DFT results

| Crystal | Case | Method | Remark | Zn 2p XPS binding energy shift vs. the mean over Zn atoms in the defect-free film [eV] |
|---|---|---|---|---|
| InGaZnO4 (amorphous) | Zn atom (neighbours O at 2.07, 2.08, 2.11, 2.16 and 2.16 Å; nearest metal Zn at 2.71 Å; 3.2 Å from the defect) at interstitial H (charge +1; as a hydroxyl; nearest metals Zn at 2.4 Å, In at 2.7 Å, In at 2.9 Å, Zn at 2.9 Å and In at 2.9 Å) | HSE06 ΔSCF on r2SCAN geometries | not checked against measurements; a learned potential made the glass; includes a lasting rearrangement of the glass; without the cell's charged background, about 0.2 eV higher per unit of positive charge | 0.27 |